{"formula": "a-Ta₂O₅ (4.7 OH/nm²) bearing O-MoOF₃* from O-H* + MoOF₄ → O-MoOF₃* + HF", "case": "reaction MoOF3* + H2 → MoHOF2* + HF, A = 1.27 nm², P = 10 Pa", "xc": "transition-state theory on r2SCAN+rVV10", "remark": "not checked against measurements; an unconfirmed saddle; one patch of a glass that a learned potential made; the precursor's own reaction is doubtful; the slab has a lower form; with estimated vibrations", "activation energy of the reaction from the adsorbed state, from the local Arrhenius slope at 250 °C [eV]": 1.24, "log10 of the prefactor of the reaction from the adsorbed state in s⁻¹ at 250 °C": 11.1, "log10 of the first-order rate constant for reaction of the adsorbed species, in s⁻¹, at 250 °C": -0.9, "log10 of the reaction probability at 250 °C": -15.3}
{"formula": "Si0.5Ge0.5(100), with OH on each dimer's Si and H on its Ge, on alternate sides of the row versus amorphous SiO2 with 4.1 OH per nm²", "case": "initial uptake of MoOCl4 with no inhibitor, precursor at 10 Pa", "xc": "transition-state theory on HSE06-D3(BJ)//r2SCAN+rVV10 (no better than guessing on published processes)", "remark": "r2SCAN+rVV10 missed its lab check on sticking probabilities; first steps on ideal surfaces, not a film's selectivity; one patch of a glass that a learned potential made; the slab has a lower form; this approach missed its lab check on selectivity", "log10 of the uptake rate on hydroxylated SiGe over that on SiO₂ at 250 °C": 1.1, "log10 of the uptake rate on hydroxylated SiGe over that on SiO₂ at 400 °C": 1.9, "log10 of the uptake rate on hydroxylated SiGe over that on SiO₂ at 550 °C": 2.4}
{"formula": "clean (110) surface of molybdenum in comparison with amorphous Ta₂O₅ bearing 4.7 OH per square nanometer", "case": "initial uptake of bis(cyclopentadienyl)dihydridomolybdenum with no inhibitor, P_prec = 10 Pa", "xc": "transition-state theory on r2SCAN+rVV10 (no better than guessing on published processes)", "remark": "this method missed its lab check on sticking probabilities; first steps on ideal surfaces, not a film's selectivity; one patch of a glass that a learned potential made; the slab has a lower form; this approach missed its lab check on selectivity; uptake on Mo(110) may be too high; uptake on Ta2O5 may be too low", "log10 of the uptake rate ratio of Mo(110) to Ta₂O₅ at 250 °C": 6.2, "log10 of the uptake rate ratio of Mo(110) to Ta₂O₅ at 350 °C": 5.9}
{"formula": "amorphous MoO3 with 4.1 OH per nm² (a model of molybdenum's native oxide)", "case": "reaction O-H* + Hf(NMe2)4 → O-Hf(NMe2)3* + HNMe2 (Hf(NMe2)4 = tetrakis(dimethylamido)hafnium) at a full inhibitor layer of 3-hexyne (bound by hexyne + H* → C6H11*; 2.7 per nm²), less one molecule per cell,, 1.46 nm² cell", "xc": "optB88-vdW//r2SCAN+rVV10", "remark": "not checked against measurements; a surface atom is drawn up, over an unknown barrier; one patch of a glass that a learned potential made", "E(adsorbed products) − E(separated reactants) [eV]": -2.34, "ΔEr for non-interacting reactants going to non-interacting products [eV]": -1.56}
{"formula": "bare Cu(111)", "case": "reaction [C4H9S]* + MoO2Cl2 → Cl* + [C4H9S]MoO2Cl at a full inhibitor layer of butanethiol (bound by BuSH → C4H9S* + ½ H2; 6.1 per nm²), less one molecule per cell,, 1.48 nm² cell, gas at 10 Pa", "xc": "transition-state theory on rev-vdW-DF2//r2SCAN+rVV10", "remark": "not checked against measurements; with estimated vibrations", "log10 of the desorption rate constant of the gaseous product in s⁻¹ at 400 °C": 11.8}
{"formula": "clean tungsten (110) surface", "case": "reaction HfCpCl3 → Hf(C5H5)Cl2* + Cl* (HfCpCl3 = trichloro(cyclopentadienyl)hafnium) at a full inhibitor layer of butanethiol (bound by BuSH → C4H9S* + ½ H2; 6.1 per nm²), A = 1.48 nm², P = 10 Pa", "xc": "transition-state theory on optB88-vdW//r2SCAN+rVV10", "remark": "not checked against measurements; from a constrained structure, not a true saddle; its electronic state is in doubt; the final products' energy is unknown; with estimated vibrations", "log₁₀ of the net reaction rate per surface site (s⁻¹) at 150 °C, side reactions ignored": -62.0, "log₁₀ of the net reaction rate per surface site (s⁻¹) at 250 °C, side reactions ignored": -50.5, "log₁₀ of the net reaction rate per surface site (s⁻¹) at 350 °C, side reactions ignored": -42.7}
{"formula": "amorphous WO3 with 4.1 OH per nm² (a model of tungsten's native oxide)", "case": "reaction O-H* + MoCl5 → O-MoCl4* + HCl at a full inhibitor layer of acetic acid (bound by AcOH + OH* → C2H3O2* + H2O; 3.4 per nm²), 1.46 nm² cell, gas at 10 Pa", "xc": "transition-state theory on rev-vdW-DF2//r2SCAN+rVV10", "remark": "not checked against measurements; a product has no bond to the surface, and might desorb; a surface atom is drawn up, over an unknown barrier; an unconfirmed saddle; may be too low, as electrons probably enter the slab's coarsely sampled conduction band; one patch of a glass that a learned potential made; with estimated vibrations", "log10 kr (reverse reaction, kr in s⁻¹) at 400 °C": 0.4}
{"formula": "non-crystalline HfO₂ with 6.7 surface OH groups per square nanometer", "case": "reaction O-H* + MoO2Cl2 → O-MoO2Cl* + HCl at a full inhibitor layer of 3-hexyne (bound by hexyne + H* → C6H11*; 2.5 per nm²), less one molecule per cell,, A = 1.19 nm², P = 10 Pa", "xc": "transition-state theory on optB88-vdW//r2SCAN+rVV10", "remark": "not checked against measurements; from a constrained structure, not a true saddle; one patch of a glass that a learned potential made; with estimated vibrations", "log₁₀ of the net reaction rate per surface site (s⁻¹) at 250 °C, side reactions ignored": 4.2, "log₁₀ of the net reaction rate per surface site (s⁻¹) at 400 °C, side reactions ignored": 4.2, "log₁₀ of the net reaction rate per surface site (s⁻¹) at 550 °C, side reactions ignored": 4.1}
{"formula": "clean ruthenium (0001) surface", "case": "inhibitor layer of pinacolborane (bound by HBpin → BC6H12O2* + ½ H2), surface cell area 1.57 nm²", "xc": "rev-vdW-DF2//r2SCAN+rVV10", "remark": "r2SCAN+rVV10 missed its lab check on layers' densities and losses", "coverage-dependent reaction energy per added molecule (0 to 0.6 molecules per nm²) [eV]": -1.14}
{"formula": "H-covered Si₀.₅Ge₀.₅(100)-(2×1) in which both atoms of every dimer carry one H each", "case": "reaction Ge-H* + MoF6 → Ge-MoF5* + HF, surface cell area 1.22 nm²", "xc": "HSE06-D3(BJ)//r2SCAN+rVV10", "remark": "not checked against measurements; one random arrangement of the alloy", "E(adsorbed products) − E(separated reactants) [eV]": -0.29, "ΔEr for non-interacting reactants going to non-interacting products [eV]": -0.16, "ΔE_des (gaseous product) [eV]": 0.13}
{"formula": "non-crystalline SiO₂ with 4.1 surface OH groups per square nanometer", "case": "MoO2Cl2 adsorbed on a full inhibitor layer of (dimethylamino)dimethyl(3,3,3-trifluoropropyl)silane (bound by SiMe2(C2H4CF3)(NMe2) + H* → SiC5H10F3* + C2H7N; 2.1 per nm²), less one molecule per cell,, surface cell area 1.45 nm²", "xc": "transition-state theory on optB88-vdW//r2SCAN+rVV10", "remark": "not checked against measurements; one patch of a glass that a learned potential made; the slab has a lower form; with estimated vibrations", "Arrhenius parameter Ea of molecular desorption at 400 °C [eV]": 0.86, "log10(k_des/s⁻¹) for molecular desorption at 250 °C": 10.6, "log10(k_des/s⁻¹) for molecular desorption at 400 °C": 12.5}
{"formula": "bare a-Al₂O₃", "case": "bis(ethylbenzene)molybdenum adsorbed, surface cell area 1.11 nm²", "xc": "r2SCAN+rVV10", "remark": "crowded by its periodic images; includes a rearrangement of the surface; one patch of a glass that a learned potential made", "molecular adsorption energy (negative if bound) [eV]": -1.73}
{"formula": "bare TiN(100)", "case": "reaction [C2H5S]* + Ru(tmm)(CO)3 → [C2H5S]Ru(tmm)(CO)2* + CO (Ru(tmm)(CO)3 = tricarbonyl(trimethylenemethane)ruthenium) at a full inhibitor layer of diethyl sulfide (bound by Et2S → C2H5S* + C2H5*; 2.2 per nm²), less one molecule per cell,, 1.78 nm² cell, gas at 10 Pa", "xc": "transition-state theory on r2SCAN+rVV10", "remark": "not checked against measurements; a spectator ligand has slipped on or left its metal; an unconfirmed saddle; the top may be a constrained point on the way into the layer; with estimated vibrations", "log10 of the prefactor of the reaction from the adsorbed state in s⁻¹ at 250 °C": 13.1, "log10 of the first-order rate constant for reaction of the adsorbed species, in s⁻¹, at 250 °C": -2.8}
{"formula": "clean platinum (111) surface", "case": "H2O adsorbed on a full inhibitor layer of butylphosphonic acid (bound by BuPO3H2 → PC4H10O3* + ½ H2; 4.8 per nm²), surface cell area 1.67 nm²", "xc": "RPBE//r2SCAN+rVV10", "remark": "r2SCAN+rVV10 missed its lab check on layers' densities and losses", "molecular adsorption energy (negative if bound) [eV]": 0.35}
{"formula": "a-Si₃N₄ with 4.3 NH₂/nm² and 4.3 NH/nm²", "case": "reaction N-H* + HfCl4 → N-HfCl3* + HCl at a full inhibitor layer of phenol (bound by phenol → C6H5O* + H*; 1.7 per nm²), surface cell area 1.16 nm²", "xc": "HSE06-D3(BJ)//r2SCAN+rVV10", "remark": "not checked against measurements; its edge-sharing tetrahedra may be unusually reactive; one patch of a glass that a learned potential made; the slab has a lower form", "transition-state energy relative to the separated reactants [eV]": -1.62, "activation barrier from the adsorbed state [eV]": 0.61, "inhibitor-induced shift in transition-state energy (inhibited minus uninhibited surface, each at its best site) [eV]": -0.12, "E(adsorbed products) − E(separated reactants) [eV]": -2.34, "ΔEr for non-interacting reactants going to non-interacting products [eV]": -1.22}
{"formula": "bare cubic TaN(100), distorted", "case": "reaction EtOH → OEt* + H* (by O-H scission, on the surface's metal atoms; EtOH = ethanol), 1.54 nm² cell", "xc": "optB88-vdW//r2SCAN+rVV10", "remark": "not checked against measurements; a structure isn't fully relaxed; its electronic state is in doubt; the ideal slab's distortion is peculiar to this cell", "E(adsorbed products) − E(separated reactants) [eV]": -2.38}
{"formula": "clean molybdenum (110) surface", "case": "H2 adsorbed on a full inhibitor layer of trimethoxy(phenyl)silane (bound by SiPh(OMe)3 → SiC9H13O3* + ½ H2; 1.3 per nm²), A = 1.54 nm², P = 10 Pa", "xc": "transition-state theory on optB88-vdW//r2SCAN+rVV10", "remark": "r2SCAN+rVV10 missed its lab check on layers' densities and losses", "base-10 logarithm of the equilibrium fractional coverage of the intact adsorbate at 250 °C, without reactions": -7.7}
{"formula": "hydrogen-terminated 4H-SiC(0001) surface with one H bonded to each topmost Si", "case": "reaction Si-H* + Ru(PhEt)(Et-chd) → Si-Ru(Et-chd)(PhEt·H)* (Ru(PhEt)(Et-chd) = (1-ethyl-1,4-cyclohexadiene)(ethylbenzene)ruthenium), A = 0.98 nm², P = 10 Pa", "xc": "transition-state theory on HSE06-D3(BJ)//r2SCAN+rVV10", "remark": "r2SCAN+rVV10 missed its lab check on sticking probabilities; a higher saddle may lie on the way; a lower path may exist; crowded by its periodic images; on the hexagonally stacked one of this polytype's two terraces; with estimated vibrations", "log10 of the first-order rate constant for reaction of the adsorbed species, in s⁻¹, at 250 °C": -9.0}
{"formula": "non-crystalline TiO₂ with 4.1 surface OH groups per square nanometer", "case": "reaction O-H* + Ru(EtCp)(dmpd) → O-Ru(EtCp)* + Hdmpd (Ru(EtCp)(dmpd) = (2,4-dimethylpentadienyl)(ethylcyclopentadienyl)ruthenium), A = 1.46 nm², P = 10 Pa", "xc": "transition-state theory on optB88-vdW//r2SCAN+rVV10", "remark": "r2SCAN+rVV10 missed its lab check on sticking probabilities; a lower path may exist; one patch of a glass that a learned potential made", "log10 of the reaction probability at 250 °C": -0.1}
{"formula": "wz-CoO(0001) with 5.7 bridging OH nm⁻², as a model of the native oxide on cobalt", "case": "reaction O-[C6H11]* + HfCl4 → O-HfCl3* + [C6H11]Cl* at a full inhibitor layer of 3-hexyne (bound by hexyne + H* → C6H11*; 2.8 per nm²), less one molecule per cell,, surface cell area 1.40 nm²", "xc": "r2SCAN+rVV10", "remark": "not checked against measurements; other bonds change too", "E(adsorbed products) − E(separated reactants) [eV]": -1.52}
{"formula": "hydroxylated monoclinic ZrO2(-111), with 4.5 bridging OH per nm², carrying the product of Mo(C6H6)2 → Mo(C6H6)* + C6H6", "case": "reaction Mo(C6H6)* + H2 → Mo(H2)* + C6H6 (with the co-reactant's H-H bond parted), surface cell area 1.33 nm²", "xc": "rev-vdW-DF2//r2SCAN+rVV10", "remark": "not checked against measurements; the precursor's own reaction is doubtful", "ΔEr for non-interacting reactants going to non-interacting products [eV]": 2.03, "overall energy change from isolated reactants to isolated products (with annealing of the surface) [eV]": 1.88}
{"formula": "hydroxylated hexagonal La₂O₃(0001) (10.0 OH/nm²)", "case": "bis(ethylcyclopentadienyl)ruthenium adsorbed on a full inhibitor layer of butanethiol (bound by BuSH + OH* → C4H9S* + H2O; 5.8 per nm²), less one molecule per cell,, surface cell area 1.20 nm²", "xc": "r2SCAN+rVV10", "remark": "the slab has a lower form; the surface has many forms, and lower ones may exist", "d(C_mol···H_inh), shortest [Å]": 2.50, "precursor Ru height relative to the top of the undisturbed layer (highest heavy atom) [Å]": 1.6, "sum of the Bader net atomic charges over the adsorbed molecule [e]": 0.02}
{"formula": "bare NiSi(010) surface, indexed in Pnma with b as the shortest axis", "case": "reaction RuCp2 → Ru(C5H5)* + C5H5* (RuCp2 = bis(cyclopentadienyl)ruthenium), A = 1.13 nm², P = 10 Pa", "xc": "transition-state theory on r2SCAN+rVV10", "remark": "this method missed its lab check on sticking probabilities; a higher saddle may lie on the way; a structure isn't fully relaxed; crowded by its periodic images; the adsorbed molecule has a nearly broken bond; the path was followed in a higher electronic state; the slab has a lower form", "log₁₀ of the net reaction rate per surface site (s⁻¹) at 150 °C, side reactions ignored": -4.7, "log₁₀ of the net reaction rate per surface site (s⁻¹) at 250 °C, side reactions ignored": -1.4, "log₁₀ of the net reaction rate per surface site (s⁻¹) at 350 °C, side reactions ignored": 0.8, "log₁₀ of the net reaction rate per surface site (s⁻¹) at 450 °C, side reactions ignored": 2.3}
{"formula": "(2×1)-reconstructed Si(100) with each dimer capped by one NH₂ and one H (NH₂ groups all on the same side of the row)", "case": "reaction N-H* + MoOCl4 → N-MoOCl3* + HCl, A = 1.18 nm², P = 10 Pa", "xc": "transition-state theory on r2SCAN+rVV10", "remark": "this method missed its lab check on sticking probabilities; an electron probably moves on adsorption; the path was followed in a higher electronic state", "activation energy of the reaction from the adsorbed state, from the local Arrhenius slope at 250 °C [eV]": 0.66, "log10 of the prefactor of the reaction from the adsorbed state in s⁻¹ at 250 °C": 11.4, "log10 of the first-order rate constant for reaction of the adsorbed species, in s⁻¹, at 250 °C": 5.0}
{"formula": "GaN(0001) with 3/4 ML OH and 1/4 ML H₂O on the top-layer Ga atoms", "case": "reaction O-H* + MoCl5 → O-MoCl4* + HCl, A = 1.05 nm², P = 10 Pa", "xc": "transition-state theory on rev-vdW-DF2//r2SCAN+rVV10", "remark": "this method missed its lab check on sticking probabilities; a higher saddle may lie on the way; a lower, reacted state exists; includes a surface proton's move; other bonds change too; the polar slab has an unscreened field; the slab has a lower form", "activation energy of the reaction from the adsorbed state, from the local Arrhenius slope at 250 °C [eV]": 1.12, "log10 of the first-order rate constant for reaction of the adsorbed species, in s⁻¹, at 250 °C": 1.8}